Simulation summary

DFT (r2SCAN) predicts that Al4BAs3Sb2 (R3m, no. 160) has a softest optical mode frequency at q = 0 (negative if unstable) of 43.68 cm^-1.
DFT (PBEsol) gives Hf2CrPd (Fm-3m, no. 225) (remark: without LO-TO splitting) a top zone-centre optical mode of 199 cm^-1.
rSCAN predicts that BP (Fm-3m) has a density of states within about 0.2 eV of the Fermi energy of 0.348 states/eV per atom and a ⟨vF⟩ of 11.96 10⁵ m/s.
CHGNet 0.3.0 (machine-learned potential) predicts that HP-bismuth oxide (P31c, no. 159) (-1.6% equibiaxial strain in (10-10)) has an E_strain of 0.872 meV atom⁻¹ and an avg. in-plane stress (+ = tension) of -0.631 GPa.
hybrid DFT (HSE06) gives Zn5S2SeTe2 (R3m) (+0.5% uniaxial strain along [1-100]) an average lateral strain of -0.137 %.
PET-OMat-S (machine-learned potential) gives Cu3Mn (R-3m, no. 166) (remark: not the ground state; without LO-TO splitting) a top zone-centre optical mode of 272 cm^-1.
r²SCAN+rVV10 predicts that Nb4Mn (I4/m, no. 87) (+1% equibiaxial strain in (001)) has a density of states within about 0.2 eV of the Fermi energy of 0.875 states/eV per atom, an E_strain of 2.803 meV atom⁻¹ and an avg. in-plane stress (+ = tension) of 2.679 GPa.
DFT (PBEsol) predicts that Li2MgSnSe2Te2 (C2, no. 5) has an effective mass of electrons of 0.20 m₀.
DFT (r2SCAN) gives Cd4SnS5 (I4/mmm, no. 139) (remark: without LO-TO splitting) a top zone-centre optical mode of 268 cm^-1.
hybrid DFT (HSE06) gives CrAu5 (C2/m) (remark: not the ground state) a density of states within about 0.4 eV of the Fermi energy of 0.263 states/eV per atom, a spin polarisation of the electronic states near the Fermi level of 17.00 % and a highest spin moment of any atom of 4.186 μ_B.
DFT (PBEsol) predicts that Ca3NSb (Pm-3m) (at 4.5 GPa) has a theoretical direct band gap of 0.205 eV.
DFT (r2SCAN) gives Mg2ZnCdPt2O8 (Imm2, no. 44) (-0.5% [010] uniaxial strain) a softest optical mode frequency at q = 0 (negative if unstable) of 113.6 cm^-1, an orientationally averaged electronic relative permittivity εr,∞ of 4.924 and an isotropically averaged refractive index n(λ → ∞) of 2.219.
DFT (PBEsol) predicts that ScRhPtPd (Pmmm, no. 47) has a formation enthalpy of -0.82 eV/atom.
PET-OMAD-S (machine-learned potential) gives ordered Cd1.5Zn0.5Au (P4/mmm, no. 123) a C11 of 89.33 GPa, a C12 of 92.46 GPa, a C13 of 89.34 GPa, a C33 of 148.3 GPa and a C44 of 37.57 GPa.
PET-OMat-S (machine-learned potential) gives LaGaSe2 (Pmc21, no. 26) a volume of 25.3 Å³/atom.
DFT (PBEsol) gives Pb2Ge3 (R-3m, no. 166) a formation enthalpy of 0.22 eV/atom.